formula	symmetry	system	theory	remark	result
Ti₃Au intermetallic	I4/mmm	-	r²SCAN	-	density of states within about 0.2 eV of the Fermi level 1.293 states/eV per atom; Drude plasma energy (mean over directions) 3.744 eV; Drude plasma energy (in the basal plane) 4.149 eV; Drude plasma energy (along c) 2.761 eV; resistivity times mean free path, ρλ (mean over directions) 9.630 10⁻¹⁶ Ω m²; resistivity times mean free path, ρλ (in the basal plane) 8.267 10⁻¹⁶ Ω m²
A15 IrTi₃	-	(001) plane strained biaxially by +2.4%	PBEsol	-	density of states within about 0.2 eV of the Fermi level 1.236 states/eV per atom; energy relative to the unstrained cell 4.663 meV/atom; mean in-plane stress, positive in tension 2.618 GPa
calcium rhodium phosphide CaRh₂P₂	I4/mmm	-	TPSS	-	density of states within about 0.2 eV of the Fermi level 0.565 states/eV per atom
Ti₂CCl₂ MXene	-	-	TM	-	density of states within about 0.2 eV of the Fermi level 0.330 states/eV per atom
Ni₆Ge₂Si	P6̄2m	(0001) plane strained biaxially by +1%	PBEsol	-	density of states within about 0.2 eV of the Fermi level 0.354 states/eV per atom; energy relative to the unstrained cell 0.474 meV/atom; mean in-plane stress, positive in tension 0.387 GPa
Sr₂AgGa intermetallic	P4/mmm	-	HSE06	doubtful	density of states within about 0.2 eV of the Fermi level 0.729 states/eV per atom; mean Fermi velocity 4.517 10⁵ m/s
scandium niobium phosphide ScNbP₂	R3̄m	-	r²SCAN	-	density of states within about 0.2 eV of the Fermi level 0.370 states/eV per atom; mean Fermi velocity 4.938 10⁵ m/s
copper aluminum tin oxide CuAlSn₂O₆	R3	external pressure of 8 GPa	optB88-vdW	-	density of states within about 0.2 eV of the Fermi level 0.664 states/eV per atom
GeSi₈C	R3m	-	HSE06	-	density of states within about 0.2 eV of the Fermi level 0.022 states/eV per atom; shear modulus (Hill average) 67.70 GPa; Young's modulus (Hill average) 166.7 GPa; elastic constant C11 186.7 GPa; elastic constant C12 60.22 GPa; elastic constant C13 49.46 GPa
ZrTi2Cu	P4/mmm	-	vdW-DF-C09	-	density of states within about 0.2 eV of the Fermi level 1.004 states/eV per atom; mean Fermi velocity 2.182 10⁵ m/s
Fe₂Pd₂Al intermetallic	R3̄m	keeping the Fe₂Co₂Al lattice	LDA	-	density of states within about 0.2 eV of the Fermi level 0.927 states/eV per atom; spin polarisation near the Fermi level -52.33 %; largest spin moment on one atom 2.148 μB
scandium palladium aluminum silicide Sc₃Pd₂Al₃Si	P6̄2m	-	TM	-	density of states within about 0.2 eV of the Fermi level 0.418 states/eV per atom